First-principles data

ScCo3Si2 in P6/mmm, (21-31) surface, no spin | r2SCAN | surface energy 2.42 J/m^2
(0001) Ba3Ti3O12B2 surface in P-62m | r2SCAN | surface energy 0.75 J/m^2
(20-21) Zr8O2N surface in P-3m1 | r2SCAN | surface energy 1.50 J/m^2
(010) GaV23Sc4Ge24 surface in C2 | r2SCAN | surface energy 1.58 J/m^2
LaNiGa2 in Cmmm, (101) surface, no spin | r2SCAN | surface energy 1.27 J/m^2
(101) Ta8MnLa7O8N16 surface in P1 | r2SCAN | surface energy 1.52 J/m^2
(230) MoMg3N4 surface in Pmn2_1 | r2SCAN+rVV10 | surface energy 1.49 J/m^2
Hf2N in Pnnm, (211) surface | r2SCAN | surface energy 2.44 J/m^2
(101) CrCa4N4 surface in Pnma, no spin | r2SCAN | surface energy 0.81 J/m^2
(20-21) CrScC2 surface in P6_3/mmc | r2SCAN | surface energy 2.19 J/m^2
(21-30) MnK6Te4 surface in P6_3mc | r2SCAN+rVV10 | surface energy 0.32 J/m^2
EuPd2Al3 in P6/mmm, (11-20) surface | r2SCAN | surface energy 1.29 J/m^2
(212) Ga3Ru surface in P4_2/mnm | r2SCAN+rVV10 (remark: may be polar) | surface energy 1.74 J/m^2
(101) AlGaZnS4 surface in I-4 | r2SCAN+rVV10 (remark: may be polar) | surface energy 0.80 J/m^2
(112) AgBaTeF surface in P4/nmm | r2SCAN+rVV10 | surface energy 0.61 J/m^2
(100) AlZn8Si7Sb16 surface in I-4 | r2SCAN | surface energy 0.63 J/m^2